First-principles data

crystal	case	method	remark	result
gaseous SeF2⁺	doublet, cation of: selenium difluoride	ωB97X-D3(BJ)	-	zero-point energy correction 0.123 eV
perovskite SrTiO3 with 1 Mg for Ti and 2 Nb for Ti in 4 formula units	lowest arrangement found, stress-free, space group P1, pseudocubic axes a ≤ b ≤ c, single domain at 0 K and fixed strain	GGA-PBEsol	the same calculation in r2SCAN+rVV10 missed its lab check; a very soft mode makes the permittivity uncertain along one axis; functionals disagree on how polar it is; the cell is polar, so this may be a frozen ferroelectric's response; omits the quantum motion that keeps real SrTiO3 non-polar	static relative permittivity εr (lowest principal value) 58.4; second-largest eigenvalue of the total (electronic + ionic) dielectric tensor 79.1; largest principal component of the total (electronic + ionic) static dielectric tensor 477
elementary step SiI₂CH₃* + * → SiICH₃* + I* on tetragonal MoSi₂(112) with Si termination	-	RPBE//rev-vdW-DF2	-	energy barrier for the surface reaction from the adsorbed initial state 0.39 eV
amorphous indium gallium zinc oxide with an atomic ratio of In:Ga:Zn = 3:1:2	O atom (bonded to 4 In; 3.05 Å from the defect) at interstitial H (charge -1; as H on metal; nearest metals In at 1.8 Å, In at 2.1 Å, Zn at 2.6 Å, Ga at 3.1 Å and In at 3.2 Å)	HSE06 on r2SCAN geometries	such values missed their lab check; a learned potential made the glass; usually not the lowest form at this charge	¹⁷O quadrupolar coupling constant C_Q -1.88 MHz
free pair of neutral boron and sulfur atoms	lowest electronic state found, spin-unrestricted	scalar-relativistic r2SCAN	-	⟨S²⟩ at 0.3 Å 0.75; ⟨S²⟩ at 0.35 Å 0.75; ⟨S²⟩ at 0.4 Å 0.75; ⟨S²⟩ at 0.45 Å 0.75; ⟨S²⟩ at 0.5 Å 0.75; ⟨S²⟩ at 0.6 Å 0.75
gas-phase reaction MoO(NEt2)4 → MoO(NEt2)3 + NEt2	-	a collision-limit estimate on ωB97M-V//PBE0-D3(BJ)	not checked against measurements	upper-bound log10 k(p→∞) at 200 °C, with k in s⁻¹ 8.5; upper-bound log10 k(p→∞) at 300 °C, with k in s⁻¹ 10.9; upper-bound log10 k(p→∞) at 400 °C, with k in s⁻¹ 12.5
Rh(111) whose terrace holds 1.0 Cl atoms per nm²	etch step *RhCl2 + *Cl → RhCl3(g) (the Rh is an adatom, and takes Cl from the terrace), 0.99 nm² cell	rev-vdW-DF2//r2SCAN+rVV10	not checked against measurements; its electronic state is in doubt; r2SCAN+rVV10's magnetism here may be an artefact	surface reaction energy before product desorption 0.32 eV; reaction energy to the adsorbed product in its lowest form found 0.25 eV
fluorinated (010)-oriented beta-phase Ga₂O₃, fluorine areal density 11.6×10¹⁴ cm⁻²	reaction Ga* + 3 F* + H(Me2amd)(g) → Ga vacancy + GaF2(Me2amd)(g) + HF(g) (Me2amd = N,N'-dimethylacetamidinate) at a top Ga atom (originally bonded to 3 F and 2 O), 1.37 nm² cell	r2SCAN+rVV10	this method missed its lab check on which materials etch; the surface is metastable, as it has a lower form	net reaction energy per atom removed 4.23 eV
amorphous HfO2 with 6.7 F per nm²	ligand transfer F* + Zn(C2H5)2 → C2H5* + ZnF(C2H5), which hands C2H5 to a top Hf atom (originally bonded to 5 F and 1 O), 1.19 nm² cell	RPBE//r2SCAN+rVV10	not checked against measurements; one patch of a glass that a learned potential made; the surface is metastable, as it has a lower form	pre-reaction adsorption energy, negative for a bound state 0.50 eV; overall reaction energy, separated reactants to separated products 1.19 eV; energy of the adsorbed products relative to the separated reactants, before desorption 0.94 eV; E_des of the gaseous product 0.25 eV
breakdown of Al(CH₂CHCH₂)Cl₂ already adsorbed on Al/Ni-terminated NiAl(110) into AlCl₂* and CH₂CHCH₂*	-	rev-vdW-DF2	-	Al–C distance in the transition state, breaking bond 2.68 Å; abs(ν_imag) at the TS, rigid slab 62 cm-1; transition-state net Bader charge of the adsorbate -0.34 e; ΔZPE‡ (forward) -0.02 eV
a-InGaO (In:Ga = 3:1)	O atom (bonded to 3 In; 3.74 Å from the defect) at interstitial H (charge -1; as a hydroxyl; nearest metals Ga at 2.5 Å, Ga at 2.5 Å, In at 2.5 Å, In at 2.6 Å and In at 2.7 Å)	r²SCAN	not checked against measurements; a learned potential made the glass; metals trap two of the electrons, and in HSE06 such forms are almost never as stable as charge +1; without the cell's charged background, about 0.2 eV higher per unit of positive charge; with the core hole its sign may differ	initial-state contribution to the O 1s binding energy shift from the average over O atoms in the defect-free film 0.10 eV; initial-state O 1s core-level binding energy shift relative to the same atom in the defect-free structure 0.16 eV
bare Ru(0001)	reaction C4H9S* + NH3 → BuSH + NH2* at a full inhibitor layer of butanethiol (bound by BuSH → C4H9S* + ½ H2; 5.7 per nm²), 1.57 nm² cell, gas at 10 Pa	transition-state theory on r2SCAN+rVV10	this method missed its lab check on layers' densities and losses	Arrhenius activation energy for desorption of the gaseous product at 250 °C 0.83 eV; log10 of the prefactor of desorption of the gaseous product in s⁻¹ at 250 °C 19.1; log10 of the desorption rate constant of the gaseous product in s⁻¹ at 250 °C 11.1